r2SCAN with spin–orbit coupling gives Hf4Fe3Ir (Pmmm) an orbital contribution to the Ir magnetic moment with spins oriented along [0 1 0.60] of 0.020 μ_B and an Ir orbital moment for magnetization along the a axis of 0.015 μ_B. r2SCAN with spin–orbit coupling gives Gd2Hf2O7 (C2/m) an orbital magnetic moment of gadolinium with spins along [104] of 0.015 μ_B and an orbital magnetic moment of gadolinium with spins along the b axis of 0.015 μ_B. r2SCAN with spin–orbit coupling gives Sc5CoIr4 (P4/mmm) an orbital magnetic moment of cobalt with spins along [110] of 0.042 μ_B. r2SCAN with spin–orbit coupling gives MnPd3Au2 (Cmmm) a Mn orbital moment for magnetization along the a axis of 0.019 μ_B, a Mn orbital magnetic moment (spin quantization axis along c) of 0.012 μ_B and an Au orbital magnetic moment (spin quantization axis along c) of 0.010 μ_B.